Q: What does PET-OMat-S (machine-learned potential) give for Co7 Pt1 Zn1 in #44?
A: The bulk modulus is 171 GPa.

Task: estimate the PBEsol result for Cs2 H5 N1 in #8.
Answer: bulk modulus 10 GPa

Task: estimate the SevenNet-l3i5 (machine-learned potential) result for Ca1 Pt1 Si1 in #198.
Answer: bulk modulus 80 GPa

Task: estimate the r2SCAN result for Ca1 Cu3 Ge4 O12 in #204.
Answer: bulk modulus 235 GPa

Task: estimate the MACE-MPA-0 (machine-learned potential) result for Ag1 Au3 Ti4 Zn8 in #139.
Answer: bulk modulus 113 GPa

Q: What does EAM (force field) give for Al2 Cu1 Ni3 in #65 (remark: doubtful: it relaxed to a cell whose proportions differ from the given one's by over 8%)?
A: The bulk modulus is 59 GPa.

Task: estimate the r2SCAN result for NaGaSe2 in I-42d.
Answer: bulk modulus 32 GPa

Q: What does PBEsol give for Ag2ZnSiTe4 in I-4?
A: The bulk modulus is 51 GPa.

Task: estimate the MACE-MPA-0 (machine-learned potential) result for ordered BaGeAs0.5P1.5 in #5.
Answer: bulk modulus 47 GPa

Task: estimate the PBEsol result for Ba2 Pt3 Zn6 in #189.
Answer: bulk modulus 63 GPa

Q: What does PBEsol give for Ag2Cu7 in C2/m?
A: The bulk modulus is 151 GPa.

Task: estimate the PET-OMat-S (machine-learned potential) result for As2 Ba8 N4 P1 Sb1 Zn4 in #8.
Answer: bulk modulus 41 GPa

Task: estimate the PBEsol result for Ru3 Ta1 Ti2 in #65.
Answer: bulk modulus 248 GPa

Q: What does PET-OMat-S (machine-learned potential) give for Mg2Co3Ga in P63/mmc?
A: The bulk modulus is 110 GPa.

Task: estimate the PET-MAD-S 1.6 (machine-learned potential) result for Al3 Ir1 Rh2 in #123.
Answer: bulk modulus 181 GPa

Q: What does PBEsol give for ordered Zn0.5Cd0.5Se2 in #14?
A: The bulk modulus is 64 GPa.

Task: estimate the PET-OMAD-S (machine-learned potential) result for ordered NbW0.8Mo0.2 in #123.
Answer: bulk modulus 214 GPa

Task: estimate the r2SCAN result for ordered ZrRhSb0.5As0.5 in #115.
Answer: bulk modulus 153 GPa

Task: estimate the PET-OMat-S (machine-learned potential) result for Co3 Ni1 Ru2 in #156.
Answer: bulk modulus 215 GPa

Task: estimate the PBEsol result for In2 O8 Sn1 Te1 in #65.
Answer: bulk modulus 168 GPa

Task: estimate the PBEsol result for ScInCrF6 in C2.
Answer: bulk modulus 22 GPa

Q: What does PBEsol give for RbAlSe2 in C2/c?
A: The bulk modulus is 15 GPa.

Q: What does PBEsol give for Bi2 Fe1 Hf3 Zr3 in #189?
A: The bulk modulus is 117 GPa.

Q: What does PET-MAD-S 1.6 (machine-learned potential) give for ordered Hf0.5Ti0.5Ge2 in #38?
A: The bulk modulus is 106 GPa.

Q: What does PET-OMat-S (machine-learned potential) give for FeRuP2 in C2?
A: The bulk modulus is 182 GPa.

Task: estimate the EAM (force field) result for AgCu3 in P4/nmm.
Answer: bulk modulus 140 GPa

Q: What does HSE06 give for Ca1 Ga2 In2 Ti2 in #44?
A: The bulk modulus is 80 GPa.

Task: estimate the PBEsol result for Cl6 K1 Na2 Y1 in #148.
Answer: bulk modulus 19 GPa

Task: estimate the PET-OMat-S (machine-learned potential) result for SrFeO6I in P312 (remark: not the ground state).
Answer: bulk modulus 88 GPa

Task: estimate the PET-OMat-S (machine-learned potential) result for Sc4Li3AgSe8 in I-4.
Answer: bulk modulus 55 GPa

Q: What does PET-OMat-S (machine-learned potential) give for Li3AcP2 in P-3m1?
A: The bulk modulus is 53 GPa.

Q: What does EAM (force field) give for Au3 Pd5 in #65?
A: The bulk modulus is 179 GPa.